compound, space group, system, method, remark, result
IrPtSi2, #11, (001) in-plane biaxial strain of -1.2%, PET-OMat-S (machine-learned potential), -, "energy relative to the unstrained cell 4.730 meV/atom; mean in-plane stress, positive in tension -4.408 GPa"
Ba2ZrTiO6, P4mm, +2% biaxial strain in the (001) plane, rigid-ion Morse (force field), doubtful, volume 14.1 Å³ per atom